Simulation summary

compound & symmetry & case & theory & remark & result \\
\hline
alpha-germanium monotelluride & R3m, rhombohedral & Ge-site Fe, 3.7% Fe doping & DFT-PBEsol & - & M_tot per cell 4 Bohr magnetons; largest local spin magnetic moment μ_spin 3.085 Bohr magnetons \\
Ca6RhPt & P-31c, trigonal & neutral vacant Pt site, pure-element reservoirs, 32-atom supercell & DFT-PBEsol & - & E_f 1.87 eV \\
CoPdAs6 & C2/m, monoclinic & - & DFT-r2SCAN & - & N(E) within ~0.4 eV of EF 0.408 states/eV per atom \\
V2Rh3 (010) surface & Immm, orthorhombic & 5.4 Å slab & DFT-PBEsol & doubtful: the cells may differ in a second way, such as a distortion that only some of them made, so their differences needn't come from the stated change & net spin moment 0.50 μB per atom \\